Computed values

[rev-vdW-DF2] α-SiO2(0001) (quartz) bearing 9.7 geminal Si-OH groups per nm², ordered monolayer of the aminosilane C8H21NSi (O-H* + R-SiMe2(NMe2) → O-SiMe2R* + HNMe2, R = butyl) (remark: this kind of calculation missed its lab check): surface coverage that minimizes the energy per molecule (out of 1.95, 2.44 and 3.25) = 1.95 molecules/nm²
[r2SCAN+rVV10] a-LaAlO3, reaction La-O + NH3 → La-NH2 + H-O of one molecule with one La-O bond, at one 2.59 Å bond picked as typical, with the attacked La bonded to 7 O, and the leaving O to 1 Al and 3 La at angles of 92°, 99° and 102° to the bond, in the product (remark: a learned potential made the glass; other bonds change too): d(La–O) between the attacked and leaving atoms = 4.07 Å, La–N distance (attacked atom to the molecule's N) = 2.57 Å, distance between the N of the molecule and the transferred H = 5.33 Å, O(leaving)–H(transferred) distance = 1.01 Å
[transition-state theory on optB88-vdW//r2SCAN+rVV10] clean (111) surface of copper, reaction HfCp(NMe2)3 → C11H22HfN3* + H* (by C-H scission; HfCp(NMe2)3 = (cyclopentadienyl)tris(dimethylamido)hafnium) at a full inhibitor layer of hexanethiol (bound by HexSH → C6H13S* + ½ H2; 6.1 per nm²), 1.48 nm² cell, gas at 10 Pa (remark: not checked against measurements; a surface atom is drawn up, over an unknown barrier; from a constrained structure, not a true saddle; its electronic state is in doubt; with estimated vibrations): log10 of the rate constant from the adsorbed state in s⁻¹ at 250 °C = -30.2
[LAK on r2SCAN geometries] amorphous multicomponent oxide with In, Ga and Zn cations in a mole ratio of 1:2:1, Ga atom (bonded to 5 O; 3.88 Å from the defect) at an O vacancy (charge +2; the missing O was bonded to 3 Ga; nearest metals Ga at 2.5 Å, Ga at 2.6 Å, Ga at 2.8 Å, Zn at 3.5 Å and Ga at 3.6 Å) (remark: such values missed their lab check; a learned potential made the glass; includes a lasting rearrangement of the glass): C_Q(⁷¹Ga) = -11.3 MHz
[HSE06 on r2SCAN+rVV10 geometries] H⁺ bonded to O at the 180° (10-10) domain wall in wurtzite ZnO, the zigzag inversion boundary IDB*, charge +1, one defect per 101 Å² of wall (remark: not checked against measurements; the defect partly reverses its neighbours; uncorrected for its images' field, which can attract the wall): defect–domain-wall binding energy (positive = attractive) = 0.332 eV, absolute value of the defect energy difference between the two domains = 0.000 eV
[rev-vdW-DF2] Ru/Si-terminated RuSi(110) (CsCl structure) with one Si atom at a depth of 2.1 Å replaced by S (remark: this method missed its lab check on pure metals): ΔE for host + H2S(g) → host with S replacing one Si + H2(g) + Si(s) = 1.63 eV, segregation energy ΔE_seg referenced to a like site 4.2 Å beneath the surface (negative values favour this site) = -0.22 eV
[ωB97M-V//PBE0-D3(BJ)] gas-phase reaction SiHBr3 → SiBr3 + H: bond dissociation enthalpy at 298 K = 371.3 kJ/mol, ΔG (298 K, 1 bar) = 335 kJ/mol, ΔG (500 K, 1 bar) = 311 kJ/mol, ΔG (700 K, 1 bar) = 285 kJ/mol
[DFT-LDA] AlN in the flat-layer P6_3/mmc-type hexagonal structure (planarity imposed), 16.7% of cation sites occupied by Y, clamped to the wurtzite phase's (0001) plane at -3% biaxial strain, one quasi-random Al40Y8N48 cell (remark: not checked against measurements): a lattice parameter = 3.109 Å, lattice parameter c = 5.460 Å
[ωB97M-V//PBE0-D3(BJ)] gaseous Mn(CF3)(CO)5: ground-state spin multiplicity (2S+1) = 1
[r2SCAN+rVV10] t-ZrO2 (P42/nmc), clamped to the polar phase's (111) plane at +2% biaxial strain, in its own lowest orientation: effective coordination number (ECN) of Zr = 6.3, average length of bonds to Zr = 2.149 Å, effective coordination number (ECN) of O = 3.2, average length of bonds to O = 2.149 Å
[r2SCAN meta-GGA] zinc blende Ge0.5Si0.5, Ge-site Cu: copper Bader net charge at a total defect charge of -1 = -0.43 e
[r2SCAN+rVV10] Hf-alloyed anatase TiO2 with 1 Hf on the Ti sublattice per 8 formula units, (001) film at +2% biaxial strain, space group P2, the ideal anatase cell's axes a ≤ b (remark: not checked against measurements; includes local shifts around the defects): average polar displacement of Ti along a = 0.007 Å, average polar displacement of Ti along b = 0.007 Å, average polar shift of Ti in the c direction = 0.000 Å
[rev-vdW-DF2//r2SCAN+rVV10] NiO (100) surface, no adsorbates, etch step *Ni + *OH + HBr(g) → *Ni-Br + H2O(g) (HBr turning OH into H2O; once the site has reacted with 1 HBr), 1.38 nm² cell (remark: not checked against measurements; a barrierless path may exist; no Hubbard U): intrinsic activation energy (relative to the adsorbed reactant) = 0.50 eV, transition-state energy relative to the separated reactants = -0.06 eV, reverse activation barrier relative to the adsorbed products = 0.33 eV
[optB88-vdW//r2SCAN+rVV10] amorphous InGaZnO4 with 6.9 OH/nm², tricarbonyl(trimethylenemethane)ruthenium adsorbed on a full inhibitor layer of butanethiol (bound by BuSH + OH* → C4H9S* + H2O; 5.2 per nm²), less one molecule per cell,, 1.16 nm² cell (remark: not checked against measurements; one patch of a glass that a learned potential made; the slab has a lower form): adsorption energy for molecular (undissociated) adsorption, negative if favourable = -0.65 eV
[HSE06+D3(BJ)//r2SCAN+rVV10] single Ru adatom on bare rutile TiO2(110), unreacted with the surface (remark: the same calculation in r2SCAN+rVV10 missed its lab check; depends on the slab's thickness): adatom binding energy E_b, free-atom reference (positive = bound) = 2.32 eV
[r2SCAN meta-GGA] the 180° domain wall on (31-40) in wurtzite AlP, an IDB* with a kink every 3½ cells, whose step moves those kinks, at -3% biaxial strain across the polar axis (remark: not checked against measurements): E_DW = 274.6 mJ/m², domain-wall migration barrier per unit area = 143.7 mJ/m², ΔP (across the wall) = 197.1 μC/cm2